Calculated properties

We ran LDA on an atomically thin sheet of ordered W0.5Mo0.5S2 and found that its conduction band minimum below the vacuum level is 4.18 eV. We ran r2SCAN on an atomically thin sheet of HfSeO (strained +2% along both in-plane axes) (remark: doubtful) and found that its conduction band minimum below the vacuum level is 2.18 eV. When an atomically thin sheet of ordered InSe0.5S0.5 is calculated with PBEsol (remark: doubtful), the conduction band minimum below the vacuum level is 4.36 eV. We ran PBEsol on a sheet of BiSbTe3 and found that its conduction band minimum below the vacuum level is 4.40 eV. When an atomically thin sheet of cadmium chloride (strained +1.6% along both in-plane axes) is calculated with PBEsol, the conduction band minimum below the vacuum level is 4.04 eV. When an atomically thin sheet of Ga3N3H2 is calculated with PBEsol (remark: doubtful), the conduction band minimum below the vacuum level is 1.12 eV. When an atomically thin sheet of NiClI is calculated with LDA+U (remark: doubtful), the conduction band minimum below the vacuum level is 5.51 eV. When an atomically thin sheet of W2MoS4Se2 is calculated with HSE06@PBE (remark: doubtful), the conduction band minimum below the vacuum level is 3.63 eV. When an atomically thin sheet of BiPTa2O4S4 is calculated with HSE06 (remark: doubtful), the conduction band minimum below the vacuum level is 3.65 eV. We ran r2SCAN on a sheet of Sb2S3 (+2.4% biaxial strain in its plane) and found that its conduction band minimum below the vacuum level is 4.44 eV. We ran LDA on an atomically thin sheet of germanium monosulfide (in the GeSe lattice) and found that its conduction band minimum below the vacuum level is 3.73 eV. When an atomically thin sheet of MgSn2O3 is calculated with PBE, the conduction band minimum below the vacuum level is 2.54 eV. When an atomically thin sheet of W2MoS6 (in-plane uniaxial ε = +2.4%, ⊥ shortest lattice translation) is calculated with r2SCAN, the conduction band minimum below the vacuum level is 4.12 eV. When an atomically thin sheet of As4P3I3 (strained +4% along both in-plane axes) is calculated with PBE (remark: doubtful), the conduction band minimum below the vacuum level is 5.18 eV. We ran SCAN on an atomically thin sheet of ordered WS0.5Se1.5 (in-plane uniaxial ε = +1%, ⊥ shortest lattice translation) (remark: doubtful) and found that its conduction band minimum below the vacuum level is 3.68 eV. When an atomically thin sheet of InScSe3 is calculated with LDA (remark: doubtful), the conduction band minimum below the vacuum level is 4.85 eV. When an atomically thin sheet of germanium selenide (strained -1.5% along both in-plane axes) is calculated with LDA, the conduction band minimum below the vacuum level is 3.59 eV. When an atomically thin sheet of HfSn2S5Se is calculated with SCAN (remark: doubtful), the conduction band minimum below the vacuum level is 5.63 eV. We ran PBEsol on an atomically thin sheet of zirconium diselenide (uniaxially strained by +2.4% along a shortest lattice vector) and found that its conduction band minimum below the vacuum level is 5.18 eV. We ran SCAN on an atomically thin sheet of ordered PbS0.5Se0.5 (remark: doubtful) and found that its conduction band minimum below the vacuum level is 2.93 eV. We ran HSE06@PBE on an atomically thin sheet of WSSe and found that its conduction band minimum below the vacuum level is 3.44 eV. When an atomically thin sheet of ScInSe2Te is calculated with HSE06 (remark: doubtful), the conduction band minimum below the vacuum level is 5.21 eV. When an atomically thin sheet of ZnSnBr6 (in the ZnGeBr6 lattice) is calculated with HSE06@PBE, the conduction band minimum below the vacuum level is 4.60 eV. We ran r2SCAN on an atomically thin sheet of yttrium oxybromide and found that its conduction band minimum below the vacuum level is 2.11 eV.